We ran HSE06 on a tungsten interstitial defect (Wᵢ) in zinc-blende gallium monoarsenide (F4̄3m) (remark: a lower state may be missing; a charge may not be stable; this method missed its lab check) and found that its highest stable charge state is 3 e.
We ran r²SCAN with HSE06 band edges on Si on Zr's site in HfZrO4 (P-1) (an ordered alloy) (remark: the carriers may be the host's own; a charge may not be stable; a further charge may be stable) and found that its highest stable charge state is 4 e.
When barium replacing cerium (BaCe) in ceria (ceric oxide) is calculated with r²SCAN with HSE06 band edges, the highest stable charge state is 2 e and the lowest value of q among the stable charge states is -2 e.
We ran HSE06 on arsenic replacing strontium (AsSr) in cubic strontium titanium trioxide (Pm3̄m) (remark: a further charge may be stable) and found that its highest stable charge state is 1 e and its lowest value of q among the stable charge states is 0.00 e.
We ran DD-RSH-CAM on gadolinium replacing indium (GdIn) in indium aluminum nitride InAl₇N₈ (Cm) (ordered alloy) (remark: a charge may not be stable) and found that its highest stable charge state is 2 e.
We ran HSE06 on carbon replacing scandium (CSc) in cubic scandium sesquioxide (Wyckoff position 24d, coordinated by 6 O at an average distance of 2.12 Å) (remark: this method missed its lab check) and found that its highest stable charge state is 1 e and its lowest value of q among the stable charge states is -1 e.
We ran r²SCAN with HSE06 band edges on interstitial Co in YAl3N4 (Cm) (an ordered alloy) (remark: a lower state may be missing; a further charge may be stable) and found that its highest stable charge state is 3 e and its lowest value of q among the stable charge states is -1 e.
When sodium replacing indium (NaIn) in IGZO (ZnInGaO₄) (R3m) is calculated with r²SCAN with HSE06 band edges (remark: a further charge may be stable), the highest stable charge state is 0.00 e and the lowest value of q among the stable charge states is -2 e.
We ran DD-RSH-CAM on phosphorus replacing tellurium (PTe) in zinc telluride (ZnTe) (F4̄3m) (remark: this method missed its lab check) and found that its highest stable charge state is 0.00 e and its lowest value of q among the stable charge states is -1 e.
When P on O's site in α-quartz GeO2 (P3121) is calculated with HSE06 (remark: a further charge may be stable; not checked against measurements), the highest stable charge state is 5 e and the lowest value of q among the stable charge states is -1 e.
We ran HSE06 on silver replacing carbon (AgC) in 3C-carborundum (F4̄3m) (remark: a further charge may be stable) and found that its highest stable charge state is 3 e and its lowest value of q among the stable charge states is 0.00 e.
We ran r²SCAN with HSE06 band edges on Mn on C's site in cubic diamond (C) (remark: this method missed its lab check) and found that its highest stable charge state is 1 e and its lowest value of q among the stable charge states is -1 e.